Calculated properties

formula & case & functional & remark & harmonic free energy of adsorption at 10 Pa (200 °C) [eV] & harmonic free energy of adsorption at 10 Pa (300 °C) [eV] & harmonic free energy of adsorption at 10 Pa (400 °C) [eV] \\
\hline
CH3F adsorbed on Si-terminated hexagonal MoSi2(10-11) & - & optB88-vdW//rev-vdW-DF2 & the same calculation in rev-vdW-DF2 missed its lab check on binding energies & 0.69 & 0.88 & 1.06 \\
Al(N(CH$_{3}$)$_{2}$)F$_{2}$ adsorbed on Al-terminated Al$_{3}$Ta(110) & - & optB88-vdW//rev-vdW-DF2 & the same calculation in rev-vdW-DF2 missed its lab check on binding energies & -1.34 & -1.06 & -0.77 \\
SiO adsorbed on NiSi(111) exposing both Ni and Si atoms & - & optB88-vdW//rev-vdW-DF2 & the same calculation in rev-vdW-DF2 missed its lab check on binding energies & -1.63 & -1.37 & -1.11 \\
Al(CH$_{3}$CH(CH$_{2}$)CH$_{3}$)2F adsorbed on the Al-terminated γ-TiAl(110) surface & - & r²SCAN+rVV10//rev-vdW-DF2 & the same calculation in rev-vdW-DF2 missed its lab check on binding energies; the slab's lower magnetic state isn't used & -0.45 & -0.15 & 0.15 \\
CH$_{3}$CHO/W(110) & - & RPBE//rev-vdW-DF2 & the same calculation in rev-vdW-DF2 missed its lab check on binding energies & 0.10 & 0.38 & 0.65 \\
RuCl4/RuAl(100) (Al-terminated) & - & optB88-vdW//rev-vdW-DF2 & the same calculation in rev-vdW-DF2 missed its lab check on binding energies & -5.51 & -5.23 & -4.95 \\
CH$_{2}$CNH* on the Ni-terminated δ-Ni$_{2}$Si(100) surface (axes b < a < c) & - & r²SCAN+rVV10//rev-vdW-DF2 & the same calculation in rev-vdW-DF2 missed its lab check on binding energies & -0.91 & -0.64 & -0.37 \\
AlHCl$_{2}$/Ir(111) & - & RPBE//rev-vdW-DF2 & the same calculation in rev-vdW-DF2 missed its lab check on binding energies; a bond is so stretched that an adsorbate may be little more than its pieces & -0.84 & -0.59 & -0.33 \\
SiFI3/t-WSi2(112) (Si-terminated) & - & rev-vdW-DF2 & this method missed its lab check on binding energies & 0.58 & 0.85 & 1.11 \\
HF adsorbed on RhAl(110) exposing both Al and Rh atoms & - & RPBE//rev-vdW-DF2 & the same calculation in rev-vdW-DF2 missed its lab check on binding energies & 0.81 & 0.99 & 1.17 \\
HN(CH3)2 adsorbed on Rh(111) & - & rev-vdW-DF2 & this method missed its lab check on binding energies & -0.10 & 0.16 & 0.41 \\
SiCl$_{3}$CH$_{3}$ adspecies on the Si termination of C54 TiSi$_{2}$(111) & - & optB88-vdW//rev-vdW-DF2 & the same calculation in rev-vdW-DF2 missed its lab check on binding energies & 0.71 & 0.95 & 1.18 \\
CoF2 adsorbed on Si-terminated CoSi2(111) & - & rev-vdW-DF2 & this method missed its lab check on binding energies; some starts fell apart, so it may be short-lived & -1.68 & -1.42 & -1.17 \\
Al(CH$_{3}$)$_{2}$Cl adsorbed on IrAl(110) exposing both Al and Ir atoms & - & RPBE//rev-vdW-DF2 & the same calculation in rev-vdW-DF2 missed its lab check on binding energies & 0.57 & 0.86 & 1.14 \\
SiCl$_{4}$ on the Si-terminated PtSi(011) surface (axes b < a < c) & - & optB88-vdW//rev-vdW-DF2 & the same calculation in rev-vdW-DF2 missed its lab check on binding energies & 0.66 & 0.89 & 1.12 \\
IrCl(CO)$_{3}$ on the Si-terminated IrSi(011) surface (axes b < a < c) & - & rev-vdW-DF2 & this method missed its lab check on binding energies; some starts fell apart, so it may be short-lived & -1.55 & -1.27 & -0.99 \\
Mo(N(CH3)2)4 adsorbed on Mo(321) & - & optB88-vdW//rev-vdW-DF2 & the same calculation in rev-vdW-DF2 missed its lab check on binding energies; some starts fell apart, so it may be short-lived & -2.52 & -2.15 & -1.79 \\
CO$_{2}$ adsorbed on the Si-terminated TaSi$_{2}$(10$\bar{1}$2) surface & - & optB88-vdW//rev-vdW-DF2 & the same calculation in rev-vdW-DF2 missed its lab check on binding energies; the surface itself rearranges; some starts fell apart, so it may be short-lived & 0.50 & 0.75 & 1.01 \\
SiCl3I adsorbed on Si-terminated MnP-type RhSi(011) (axes b < a < c) & - & optB88-vdW//rev-vdW-DF2 & the same calculation in rev-vdW-DF2 missed its lab check on binding energies & 0.51 & 0.77 & 1.01 \\
SiF$_{3}$CH$_{3}$ adsorbed on the Si-terminated NbSi$_{2}$(10$\bar{1}$2) surface & - & optB88-vdW//rev-vdW-DF2 & the same calculation in rev-vdW-DF2 missed its lab check on binding energies & 0.73 & 0.95 & 1.17 \\
CO adsorbed on Ru(0001) & - & r²SCAN+rVV10//rev-vdW-DF2 & the same calculation in rev-vdW-DF2 missed its lab check on binding energies & -1.08 & -0.85 & -0.63 \\
SiClI$_{3}$ adsorbed on CoSi(100) exposing both Co and Si atoms & - & optB88-vdW//rev-vdW-DF2 & the same calculation in rev-vdW-DF2 missed its lab check on binding energies; an adsorbate has partly split & -1.57 & -1.30 & -1.04 \\
Ni(CH3COCHCOCH3)2 adsorbed on the (111) face of nickel & acac: acetylacetonate & rev-vdW-DF2 & this method missed its lab check on binding energies & -0.60 & -0.25 & 0.10 \\
Al/Ni-terminated NiAl(110) with adsorbed AlCl2I & - & RPBE//rev-vdW-DF2 & the same calculation in rev-vdW-DF2 missed its lab check on binding energies; a pose with a barely broken bond is lower; some starts fell apart, so it may be short-lived & 0.52 & 0.78 & 1.03 \\